Calculated properties

We ran DFT-HSE06 on Cu at the Ni position (CuNi) (next to 4 B, 6 Co, 1 Fe and 4 Ni) in FeCo4Ni3B4 (No. 38) (1 of 9 replaced) and found that its maximum local spin moment is 2.948 μ_B.

When MoPO5 (No. 85) is calculated with DFT-PBEsol, the maximum local spin moment is 0.816 μ_B.

We ran DFT-r2SCAN on Ba2CoSi2O7 (No. 15) and found that its maximum local spin moment is 2.548 μ_B.

We ran DFT-HSE06 on AgCuF6(11-20) surface (No. 148) (13.1-Å-thick slab) and found that its maximum local spin moment is 1.250 μ_B.

We ran DFT-HSE06 on FrOsF6 (No. 148) and found that its maximum local spin moment is 1.742 μ_B.

We ran HLE16 on V3O7 (trivanadium heptaoxide) (No. 59) and found that its maximum local spin moment is 1.296 μ_B.

When a neutral missing Te atom (Va_Te) (next to 2 V and 1 Zr) in a sheet of Zr2VTe6 (27-atom host supercell) is calculated with HISS, the maximum local spin moment is 2.341 μ_B.

When NaCeSe2 (No. 166) is calculated with TASK, the maximum local spin moment is 1.013 μ_B.

We ran DFT-r2SCAN on SrCrF6 (R-3m) and found that its maximum local spin moment is 2.028 μ_B.

When Al15SiP12As4 (No. 44) is calculated with DFT-PBEsol (remark: doubtful), the maximum local spin moment is 0.016 μ_B.

We ran vdW-DF-C09 on RbKMnF6(110) surface (No. 216) (11.8-Å-thick slab) and found that its maximum local spin moment is 2.597 μ_B.

We ran DFT-PBEsol on Rb2Mn3Se4 (No. 72) (remark: not the ground state) and found that its maximum local spin moment is 4.323 μ_B.

When a slab model of the (111) surface of Cs2MnBr6 (roughly 12 angstroms thick, using the ordered phase's crystallographic axes, outermost cesium atoms replaced by potassium) is calculated with DFT-PBEsol, the maximum local spin moment is 2.955 μ_B.

We ran DFT-HSE06 on Ba3Ti4O9 (No. 166) and found that its maximum local spin moment is 0.871 μ_B.

When neutral H in an interstitial position (H_i) in Rb2ScInCl6 (No. 148) (30-atom host supercell) is calculated with r2SCAN+D3(BJ)-ATM (remark: doubtful: the result may have an error that comes from the set-up or the analysis), the maximum local spin moment is 0.167 μ_B.

When NaGdCoWO6 (No. 4) is calculated with DFT-HSE06, the maximum local spin moment is 6.935 μ_B.

When NaCaCrH6 (F-43m) is calculated with DFT-PBEsol, the maximum local spin moment is 2.111 μ_B.

When K2CuO2(110) surface (No. 139) (10.9-Å-thick slab) is calculated with DFT-HSE06, the maximum local spin moment is 0.497 μ_B.

When layered perovskite dipotassium nickel tetrafluoride is calculated with DFT-r2SCAN (remark: not the ground state), the maximum local spin moment is 1.729 μ_B. As measured, K2NiF4 (I4/mmm) has an ordered moment of 2 μB (K2NiF4 type, for Ni).

We ran DFT-HSE06 on the (100) surface of KCeSe4 (P4/nbm) (12.5 Å film) and found that its maximum local spin moment is 0.966 μ_B.

When BiInMn2O6 (No. 146) is calculated with DFT-r2SCAN, the maximum local spin moment is 3.994 μ_B.

When Sc at the Ba position (ScBa) (6-fold site) in palmierite-type Ba3P2O8 (with 8.33% scandium) is calculated with DFT-PBEsol (remark: doubtful: the cells may differ in a second way, such as a distortion that only some of them made, so their differences needn't come from the stated change), the maximum local spin moment is 0.667 μ_B.

We ran DFT-PBEsol on Cr2Ag2SbS6 (No. 12) and found that its maximum local spin moment is 2.501 μ_B.

When CaMnCl6 (No. 5) is calculated with DFT-r2SCAN, the maximum local spin moment is 2.994 μ_B.